[HISS] Ca2 Cu2 Ga1, thin (100)-oriented layer, approximately 8 Å thick, with Ba on the outermost Ca sites: computed band-gap energy = 0.0 eV
[DD-r²SCANH] Cs3Ag2Cl3Br2 (Fmmm), Te substituting for Cl (next to 6 Cs), 1 in 9: total magnetic moment per cell = 1 Bohr magnetons, largest local magnetic moment (spin contribution) = 0.860 Bohr magnetons